Computed values

## tetragonal MgSb2 [No. 98]
strained cells' stresses (r²SCAN) results
longitudinal modulus, as AMSET was given it: 52 GPa

## hexagonal aluminum monotelluride (AlTe) [No. 194]
strained cells' stresses (r²SCAN+rVV10) results
longitudinal modulus, as AMSET was given it: 46 GPa